Computed values

PBEsol on r2SCAN geometries predicts that an Os substitutional on Al (OsAl) in PtAl₂ (Fm-3m) (Δμi ≤ 0 and vacancy E_f ≥ 0 as the only bounds on the rich limits, no limits from other compounds) (remark: not checked against measurements) has a defect formation energy of dissolved Os, Pt-rich chemical potentials, bulk Os reference of 1.47 eV and a defect formation energy of dissolved Os, Al-rich chemical potentials, bulk Os reference of 2.77 eV.